Calculated properties

1. Sc2InAlN4 [P4/mmm]: vdW-DF-cx enthalpy of formation -1.5 eV/atom
2. Zr3N4 [I-43d]: r2SCAN+D3(BJ)-ATM enthalpy of formation -1.6 eV/atom
3. V6OsGe [Pm-3], +3% uniaxial strain parallel to [110]: GGA-PBE crystal density 8.576 g/cc, mean NN distance 2.435 Å, shortest Ge–neighbor distance in the first coordination shell 2.663 Å, d_max from Ge to its first coordination shell 2.735 Å, mean lateral strain ε_lat -0.896 %
4. Hf2ZrTiO8 [Cmmm], biaxial ε_∥ = -2.4%, (010) plane: PET-OMat-S (machine-learned potential) elastic strain energy 24.78 meV atom⁻¹, ⟨σ_∥⟩ (tension positive) -14.17 GPa